DFT results

Ti₂V₃S₄Se₆ (No. 156) (on the lattice of Ti2Sn3S4Se6) was studied in r²SCAN+rVV10, where its electronic density of states near the Fermi level (within about 0.4 eV) equals 0.576 states/eV per atom, its spin polarization ratio near the Fermi energy equals 63.40 % and its largest on-site spin moment equals 1.509 μB.
Sc₆Se₃Te₂O (No. 12) was studied in HSE12s, where its electronic density of states near the Fermi level (within about 0.4 eV) equals 0.398 states/eV per atom and its alloy formation enthalpy from the R-3m parent compounds Sc₂SeTe and Sc₂SeO equals 81.92 meV/atom.
FePt2Ni2 (C2/m) was studied in DFT-LDA, where its electronic density of states near the Fermi level (within about 0.4 eV) equals 1.341 states/eV per atom, its spin polarization ratio near the Fermi energy equals -34.04 % and its largest on-site spin moment equals 2.632 μB.
TiNiPt3 (Cm) was studied in DFT (r2SCAN), where its electronic density of states near the Fermi level (within about 0.4 eV) equals 1.142 states/eV per atom, its maximum zone-centre vibrational frequency of the computational cell equals 219.3 cm-1 and its alloy formation enthalpy from the I4/m parent compounds TiNi₄ and TiPt₄ equals -45.99 meV/atom.
Within hybrid DFT (HSE06), Mo₂IrAl₉ (No. 149) is found to have an electronic density of states near the Fermi level (within about 0.4 eV) of 0.238 states/eV per atom.
VMoP₂ (No. 25) (3 + 3 superlattice) was studied in DFT (PBEsol), where its electronic density of states near the Fermi level (within about 0.4 eV) equals 0.490 states/eV per atom.
Within HISS, Mg₃Zn₂Sn (No. 123) (remark: doubtful) is found to have an electronic density of states near the Fermi level (within about 0.4 eV) of 0.290 states/eV per atom.
Within DFT (r2SCAN), CrRu (Pm-3m) is found to have an electronic density of states near the Fermi level (within about 0.4 eV) of 1.265 states/eV per atom, a spin polarization ratio near the Fermi energy of 85.24 %, a maximum zone-centre vibrational frequency of the computational cell of 244.7 cm-1 and a largest on-site spin moment of 2.538 μB.